Formula & Symmetry & Functional & Result \\
\hline
trigonal MnNb$_{2}$O$_{6}$ & P$\bar{3}$1m & r²SCAN+U & maximum local moment m$_{max}$ 4.31 Bohr magnetons; saturation magnetisation μ_0M_s 0.00 T; energy of the lowest non-ferromagnetic order relative to the ferromagnetic state -6 meV per magnetic atom \\
monoclinic VTcBr$_{2}$Cl$_{4}$ & C2/m & r²SCAN+U+rVV10 & maximum local moment m$_{max}$ 2.19 Bohr magnetons; saturation magnetisation μ_0M_s 0.00 T; energy of the lowest non-ferromagnetic order relative to the ferromagnetic state -115 meV per magnetic atom \\
NpOsGa & Imma & PBE & maximum local moment m$_{max}$ 3.13 Bohr magnetons; saturation magnetisation μ_0M_s 0.00 T; magnitude of the spin polarization at the Fermi level 0.0 %; energy of the lowest non-ferromagnetic order relative to the ferromagnetic state -3 meV per magnetic atom \\
orthorhombic Co$_{5}$Pt$_{11}$Sn$_{2}$ & Cmmm & PBE & maximum local moment m$_{max}$ 2.23 Bohr magnetons; saturation magnetisation μ_0M_s 0.20 T; magnitude of the spin polarization at the Fermi level 28 %; energy of the lowest non-ferromagnetic order relative to the ferromagnetic state -3 meV per magnetic atom \\